Calculated properties

Crystal & Symmetry & Theory & ΔHf [eV per atom] \\
\hline
Ba4MgIr3O12 & R-3m, no. 166 & r²SCAN & -2.07 \\
MgAl4VO8 & R3m, no. 160 & r2SCAN+U & -3.12 \\
Sr12Ca3Mg & P4/mmm, no. 123 & r²SCAN & 0.03 \\
BaAuBi & I4_1md, no. 109 & r2SCAN+rVV10 & -0.85 \\
Au2InSn & Pm, no. 6 & r²SCAN & -0.18 \\
Na3Rh2NpS6 & C2/m, no. 12 & r²SCAN & -1.23 \\
europium oxyfluoride & P4/nmm, no. 129 & r²SCAN & -3.62 \\
La2Au3GaGe4 & P-4m2, no. 115 & r²SCAN & -0.61 \\
Ra2MnWO6 & Fm-3m, no. 225 & r2SCAN+U & -2.71 \\
CaBiPuO6 & P-31c, no. 163 & r2SCAN+U & -2.26 \\
RhPd8Zn2 & C2/m, no. 12 & r²SCAN & -0.22 \\
CsCaZnF6 & C2/m, no. 12 & r²SCAN & -2.96 \\
HfZr2B6 & P6/mmm, no. 191 & r²SCAN & -1.06 \\
BaCuAgGe2 & I-4m2, no. 119 & r²SCAN & -0.32 \\
CuAgAl2 & Cmcm, no. 63 & r²SCAN & -0.08 \\
CsScF4 & Pmmn & r²SCAN & -3.90 \\
Tb3Mn3Ga2Si & P-62m, no. 189 & r²SCAN & -0.54 \\
C10H15CuN3O4 & P-1, no. 2 & r2SCAN+rVV10 & -0.34 \\
VWSe2S2 & P-6m2, no. 187 & r2SCAN+rVV10 & -0.86 \\
C2H7O2N3 & P-1, no. 2 & r2SCAN+rVV10 & -0.24 \\
Sc6Mn2Ga & Immm, no. 71 & r²SCAN & -0.16 \\
Ca2Cu4SnGe3 & P-4m2, no. 115 & r²SCAN & -0.35 \\
Ni3RuSi2 & Pmc2_1, no. 26 & r²SCAN & -0.54 \\
CdWSbO6 & P4_2nm, no. 102 & r2SCAN+U & -1.79 \\
MgZr2TaN4 & P2/m, no. 10 & r²SCAN & -1.58 \\
Ba3Sc2Ge4O14 & C2, no. 5 & r²SCAN & -2.72 \\
Ta2RuPt & I4/mmm, no. 139 & r²SCAN & -0.52 \\
Mg2Pd5Zn5 & C2/m, no. 12 & r²SCAN & -0.50 \\
RbAt2F & P4/mmm, no. 123 & r2SCAN+rVV10 & -1.37 \\
Sc4AsSe3 & Cmmm, no. 65 & r²SCAN & -1.79 \\
Ba2Pd4Sn3Sb & P-4m2, no. 115 & r²SCAN & -0.77 \\
Ba5Sr4In4 & I4/m, no. 87 & r²SCAN & -0.39 \\